We ran HSE06 on monoclinic F27 Ge4 N1 O2 Sc4 in Pm, No. 6 and found that its bandgap calculated with spin–orbit coupling (SOC) is 2.32 eV.